Crystal; Space group; Case; Method; Remark; Result
Nb2N; P-31m; Mg migration by the vacancy mechanism, on Nb's site, paired with a vacancy of Nb; PBEsol on r2SCAN geometries; the same calculation in r2SCAN missed its lab check; activation energy of diffusion at a fixed vacancy concentration 3.24 eV
wurtzite GaN; P63mc; Ge on Ga's site next to Li on Ga's site, charge 0, spin 1/2, about Cs symmetry, nucleus: Ga with 4 N at 1.94 to 1.96 Å, 4.36 Å from the atom with the most spin, mean of 2 alike; r2SCAN on HSE06 geometries; -; "quadrupole coupling eQVzz/h of ⁶⁹Ga 3.01 MHz; net spin on the atom (in its Voronoi cell) 0.001 electrons"
bimolecular gas-phase abstraction step F + SiH(CH3)3 → SiH(CH2)(CH3)2 + HF; -; -; collision theory for hard spheres 5 Å across; "not checked against measurements; no saddle was found, and the real rate may be far lower"; "log10 of an upper bound on the rate constant in cm³ molecule⁻¹ s⁻¹ (100 °C, high-pressure limit) -9.2; log10 of an upper bound on the rate constant in cm³ molecule⁻¹ s⁻¹ (200 °C, high-pressure limit) -9.2; log10 of an upper bound on the rate constant in cm³ molecule⁻¹ s⁻¹ (300 °C, high-pressure limit) -9.2; log10 of an upper bound on the rate constant in cm³ molecule⁻¹ s⁻¹ (400 °C, high-pressure limit) -9.1"
amorphous Ga-Zn-O with Ga:Zn = 1:2; -; "Zn atom (bonded to 4 O; to 5 O without the defect; 2.27 Å from the defect) at an O vacancy holding one H (charge +1; as H on metal; the missing O was bonded to 1 Ga and 3 Zn; nearest metals Zn at 1.7 Å, Zn at 2.3 Å, Zn at 2.5 Å, Zn at 2.6 Å and Ga at 3.3 Å)"; LAK on r2SCAN geometries; "such values missed their lab check; a learned potential made the glass; includes a lasting rearrangement of the glass"; quadrupole coupling C_Q of ⁶⁷Zn 17.1 MHz
amorphous In-Ga-Zn-O (In:Ga:Zn = 5:1:3); -; "O atom (bonded to 2 In and 2 Zn; 3.36 Å from the defect) at an O vacancy with one H 3.7 Å away (charge +1; as H on metal; the missing O was bonded to 3 In and 1 Zn; the metals nearest to the vacant site are Zn at 1.6 Å, In at 2.1 Å, In at 2.6 Å, Zn at 3.0 Å and In at 3.0 Å)"; DFT (r2SCAN); "not checked against measurements; a learned potential made the glass; without the cell's charged background, about 0.2 eV higher per unit of positive charge; with the core hole its sign may differ"; "initial-state O 1s binding-energy shift (relative to its element's mean in the defect-free film) 0.05 eV; initial-state O 1s binding-energy shift (relative to the same atom without the defect) -0.02 eV"
α-Al2O3(0001) bearing 15.3 bridging OH per nm² (hydroxylated); -; reaction O-H* + Sn(tBu)(NMe2)3 → O-Sn(tBu)(NMe2)2* + HNMe2 (first ligand exchange), 1.37 nm² supercell; HSE06-D3(BJ)//r2SCAN+rVV10; not checked against measurements; "adsorption energy before reaction (negative if bound) -1.22 eV; reaction energy (from the separated reactants to the separated products, at the best site found) -1.50 eV; reaction energy (from the separated reactants to the adsorbed products, before desorption) -0.24 eV"
otherwise H-covered Si(001)-2×1; -; reaction Sb(CH3)3(g) → Sb(CH3)2* + CH3* (dissociative adsorption) at the two atoms of one dimer (bare Si and bare Si), 2.36 nm² cell; HSE06-D3(BJ)//r2SCAN+rVV10 with a ωB97M-V cluster correction; not checked against measurements; "adsorption energy before reaction (negative if bound) -1.59 eV; reaction energy (from the separated reactants to the product) -3.16 eV"
MgZn3Se4; P-43m; interstitial H, an ordered alloy, with the pure elements as reservoirs; hybrid DFT (HSE06); "a lower state may be missing; not checked against measurements"; "formation energy with Fermi level in mid gap 1.16 eV; most stable charge with Fermi level in mid gap 1 e; formation energy with Fermi level at valence band top (charge +1) -0.16 eV; formation energy with Fermi level at valence band top (charge -1) 3.44 eV"
amorphous In-Ga-Zn-O (In:Ga:Zn = 1:3:2); -; Zn atom (bonded to 4 O at 1.91 to 2.12 Å), pristine structure from quench run 6; r2SCAN with semicore states; "such values missed their lab check; a learned potential made the glass"; quadrupole coupling C_Q of ⁶⁷Zn 23.1 MHz
amorphous InGaZnO4 containing one interstitial H2 molecule; -; average over sites adjacent to voids; hybrid DFT (HSE06); "a learned potential made the glass; not checked against measurements"; lowest single-hop barrier (charge 0, H2 moves to another place) 0.80 eV
Al6Re; Cmcm; 0.2 at.% excess Re; r2SCAN + dilute-defect thermodynamics; this method missed its lab check on diffusion in compounds; "effective activation energy at 300 °C of diffusion by the Al vacancy, formation plus migration (along b) 1.68 eV; effective activation energy at 300 °C of diffusion by the Al interstitial, formation plus migration (along b) 2.22 eV"
Si–O bond cleavage in SiH2(GeH3)-OH (a cluster model of SiGe) by HF in aqueous solution; -; 1 M etchant, 3 more waters treated explicitly, associative channel; PBE0-D3(BJ)/SMD//B3LYP-D4; this method missed its lab check; "Gibbs energy barrier at 25 °C (largest rise from the reactants or any minimum reached first) 55.4 kJ/mol; log10 of the Eyring rate per bond in s⁻¹ (25 °C, 1 mol/L of etchant) 3.1"
polar orthorhombic (Pca21) HfO2 with Y on 12.5% of the cation sites and compensating vacancies on 3.12% of the O sites; -; (001) film at +2% biaxial strain, one quasi-random Hf28Y4O62 cell, single domain, axis 1 the long one and 3 along the polarization as counted from fluorite; DFT (PBEsol); not checked against measurements; piezoelectric constant d33,f of a clamped film (along its normal) -6.02 pm/V
*N2H4 → *NH2NH + *H on N(CH3)2*-precovered Mo(110), 2.7 N(CH3)2* nm⁻²; -; surface cell area 1.12 nm²; harmonic transition-state theory on RPBE//rev-vdW-DF2; -; "log10 of the forward rate constant in s⁻¹ (200 °C) 8.3; log10 of the forward rate constant in s⁻¹ (300 °C) 9.1; log10 of the forward rate constant in s⁻¹ (400 °C) 9.6; log10 of the backward rate constant in s⁻¹ (300 °C, per site at unit coverages) -3.2"
the reaction HI* → H* + I* on Al-terminated Al3Ti(110) precovered with 6.4 I per nm²; -; 1.4 nm² cell; harmonic transition-state theory on optB88-vdW//rev-vdW-DF2; "the same calculation in rev-vdW-DF2 missed its lab check on clean surfaces' barriers; the layer has a lower arrangement that the search missed; may be too fast, as any rise to the separated fragments isn't counted"; "log10 of the forward rate constant in s⁻¹ (200 °C) 4.8; log10 of the forward rate constant in s⁻¹ (300 °C) 6.1; log10 of the forward rate constant in s⁻¹ (400 °C) 7.0; log10 of the reaction probability per collision from the gas (300 °C, if the layer doesn't block it) -5.9"
SiH3CH3* → CH3* + SiH3* on F-precovered, Si-terminated NbSi2(10-12) (16.3 F/nm²); -; surface cell area 1.53 nm²; optB88-vdW//rev-vdW-DF2; "not checked against measurements; the surface itself rearranges; it may split as it lands; the layer rearranges into a higher form than its reference, and a lower one may exist; the layer has a lower arrangement that the search missed; may include a further rebuilding of the surface"; reaction energy (each species adsorbed separately) 0.75 eV